DFT results

r2SCAN meta-GGA run on InAlSe3 (space group R3c) finished: c13 = 41.46 GPa, c33 = 118.4 GPa, c44 = 24.25 GPa, Poisson's ratio (Hill) = 0.316, aggregate compressional wave velocity V_P = 4.542 km/s, isotropic aggregate V_S = 2.354 km/s
GFN1-xTB (tight binding) run on B5N2P2As (space group I-4m2) finished: c13 = 124.1 GPa, c33 = 395.8 GPa, c44 = 183.0 GPa, Poisson's ratio (Hill) = 0.192, calculated Vickers hardness (empirical relation) = 24.67 GPa, aggregate compressional wave velocity V_P = 10.71 km/s
DFT (PBEsol) run on tetragonal SrCu₂P (space group I4̄m2) finished: c13 = 38.68 GPa, c33 = 135.8 GPa, c44 = 21.10 GPa, intraband plasma frequency ω_p (isotropic average) = 3.516 eV, free-carrier plasma energy in the ab plane = 3.187 eV, intraband plasma frequency ω_p (E ∥ c) = 4.094 eV
DFT (PBEsol) run on trigonal Be₂Cd₂S₃Se (space group P3m1) finished: c13 = 44.64 GPa, c33 = 168.3 GPa, c44 = 24.29 GPa, Poisson's ratio (Hill) = 0.320, aggregate compressional wave velocity V_P = 4.835 km/s, isotropic aggregate V_S = 2.490 km/s
DFT-LDA run on trigonal Mg₂SnS₃ (space group P3̄m1) finished: c13 = 54.63 GPa, c33 = 134.3 GPa, c44 = 51.75 GPa, Poisson's ratio (Hill) = 0.268, aggregate compressional wave velocity V_P = 5.890 km/s, isotropic aggregate V_S = 3.317 km/s
HSE12s run on tetragonal MgAg₂Cu (space group I4/mmm) finished: c13 = 70.56 GPa, c33 = 85.02 GPa, c44 = 49.30 GPa, Poisson's ratio (Hill) = 0.346, aggregate compressional wave velocity V_P = 3.842 km/s, isotropic aggregate V_S = 1.865 km/s
DFT (PBEsol) run on rhombohedral Y₂SnSe (space group R3̄m) finished: c13 = 55.91 GPa, c33 = 101.8 GPa, c44 = 60.51 GPa, intraband plasma frequency ω_p (isotropic average) = 2.732 eV, free-carrier plasma energy in the ab plane = 2.979 eV, intraband plasma frequency ω_p (E ∥ c) = 2.154 eV
DFT-LDA run on tetragonal PoGa₂S₄ (space group I4/m) finished: c13 = 13.45 GPa, c33 = 104.3 GPa, c44 = 18.84 GPa, Poisson's ratio (Hill) = 0.165, aggregate compressional wave velocity V_P = 3.379 km/s, isotropic aggregate V_S = 2.141 km/s
HISS run on LuPd2Ag (space group P4/mmm) finished: c13 = 96.13 GPa, c33 = 184.8 GPa, c44 = 51.57 GPa, Poisson's ratio (Hill) = 0.323, aggregate compressional wave velocity V_P = 3.973 km/s, isotropic aggregate V_S = 2.030 km/s
DFT (PBEsol) run on trigonal YScGaN₃ (space group P3m1) finished: c13 = 100.1 GPa, c33 = 378.9 GPa, c44 = 79.66 GPa, Poisson's ratio (Hill) = 0.319, aggregate compressional wave velocity V_P = 7.178 km/s, isotropic aggregate V_S = 3.703 km/s
DFT (PBEsol) run on tetragonal ZrMoRu (space group I4mm) finished: c13 = 149.1 GPa, c33 = 310.8 GPa, c44 = 81.83 GPa, intraband plasma frequency ω_p (isotropic average) = 4.665 eV, free-carrier plasma energy in the ab plane = 5.023 eV, intraband plasma frequency ω_p (E ∥ c) = 3.851 eV
DFT (PBEsol) run on tetragonal Al₂CO (space group I4̄2d) finished: c13 = 120.9 GPa, c33 = 263.1 GPa, c44 = 120.3 GPa, Poisson's ratio (Hill) = 0.290